{"compound": "ScBi2FeO6", "space_group": "No. 146", "system": "neutral bismuth vacancy (site 2 of 2), 30-atom supercell, referenced to the pure elements", "method": "PBEsol", "remark": "not the ground state; doubtful: the cell may not be fully relaxed", "formation energy [eV]": 3.9}
{"compound": "ordered Bi2S1.5Te1.5", "space_group": "No. 2", "system": "neutral interstitial bismuth, 30-atom supercell, referenced to the pure elements", "method": "r2SCAN+D3(BJ)-ATM", "remark": "doubtful: it includes the strain energy of another functional's geometry", "formation energy [eV]": 1.9}
{"compound": "ordered In0.75Ga0.25P", "space_group": "No. 115", "system": "neutral phosphorus vacancy (next to 4 In), biaxially strained by +1.6% in the (001) plane (ordered-cell indices), supercell of 32 atoms, chemical potentials of the pure elements", "method": "PBEsol+D3", "remark": "doubtful: it includes the strain energy of another functional's geometry", "formation energy [eV]": 2.7}
{"compound": "CuSn3O4", "space_group": "No. 25", "system": "neutral copper vacancy, 32-atom supercell, referenced to the pure elements", "method": "MACE-MPA-0 (machine-learned potential)", "remark": "doubtful: it includes the strain energy of another functional's geometry", "formation energy [eV]": 0.2}
{"compound": "ordered Sn0.2Si0.8C", "space_group": "No. 156", "system": "neutral interstitial silicon, 30-atom supercell, referenced to the pure elements", "method": "PBE", "remark": "doubtful", "formation energy [eV]": 6.0}
{"compound": "GeSi2N4", "space_group": "No. 9", "system": "neutral germanium on the silicon site (site 2 of 2), 28-atom supercell, referenced to the pure elements", "method": "PBEsol", "formation energy [eV]": 2.2}
{"compound": "orthorhombic PtSi", "space_group": "No. 62", "system": "neutral interstitial platinum, supercell of 32 atoms, under silicon-rich conditions", "method": "SCAN", "remark": "doubtful: it includes the strain energy of another functional's geometry", "formation energy [eV]": 2.4}
{"compound": "ordered Sn0.25Ge0.75O2", "space_group": "No. 71", "system": "neutral germanium vacancy (site 2 of 2), 36-atom supercell, referenced to the pure elements", "method": "rSCAN", "remark": "doubtful: it includes the strain energy of another functional's geometry", "formation energy [eV]": 12.5}
{"compound": "Mo2S2SeTe", "space_group": "No. 156", "system": "neutral molybdenum on the selenium site, 24-atom supercell, referenced to the pure elements", "method": "rev-vdW-DF2", "formation energy [eV]": 4.9}
{"compound": "TiS2", "space_group": "No. 141", "system": "neutral sulfur vacancy, supercell of 24 atoms, under sulfur-rich conditions", "method": "PBEsol", "formation energy [eV]": 1.8}
{"compound": "FePtPd2Ni4", "space_group": "No. 99", "system": "neutral palladium vacancy, 32-atom supercell, referenced to the pure elements", "method": "SevenNet-l3i5 (machine-learned potential)", "formation energy [eV]": 0.9}
{"compound": "Ba2TiTaO6", "space_group": "No. 123", "system": "neutral interstitial titanium, 30-atom supercell, referenced to the pure elements", "method": "SevenNet-l3i5 (machine-learned potential)", "formation energy [eV]": 5.1}